First-principles data

Task: estimate the r2SCAN result for CaLa2C (P-3m1).
Answer: crystallographic density D_x 4.31 g cm⁻³ and cohesion energy 4.54 eV/atom